compound & space group & system & functional & result \\
\hline
actinium(III) chloride & #176 & gap: HSE06, wavelength: 589, thickness: 500 & DFT-r2SCAN & calculated E_P at the smallest direct gap 0.00 eV \\
K₂SnBi₂ & #72 & - & r2SCAN+rVV10 & net magnetic moment μ 0.00 Bohr magnetons per atom \\
MgInSn₄ & #47 & - & DFT-r2SCAN & average volume per atom 26.2 Å3/atom \\
NaSiPS & I212121 & - & DFT-r2SCAN & density ρ 2.22 g cm⁻³; signed distance to the hull of all other phases (positive above) 107 meV/atom; cohesive energy (E_coh) 3.70 eV atom⁻¹ \\